DFT results

According to RPBE//rev-vdW-DF2, the reaction cyclo[C(CH3)CH2CH2CHCH]* → MeCpH* + H* on Rh(111) (MeCpH: 1-methylcyclopentadiene) (remark: the saddle is mainly another motion than the bond's breaking) has a reaction barrier measured from the adsorbed reactant of 0.40 eV. At the r2SCAN+rVV10//rev-vdW-DF2 level, CH3CHCH2(ads) → CH3CHCH(ads) + H(ads) on TiN(100) with mixed N/Ti termination (remark: the same calculation in rev-vdW-DF2 missed its lab check) shows a reaction barrier measured from the adsorbed reactant of 1.49 eV and an energy of the activated complex relative to the reactant in the gas phase of 0.84 eV.